formula, space group, method, magnetic moment [μ_B/atom]
Zn4CdTe4Se, Imm2, DFT-HSE06, 0.0